* CeCu₃Cr₄O₁₂ [Im3̄]: r2SCAN mean Cr spin moment together with the spin it induces in its surroundings 1.75 μ_B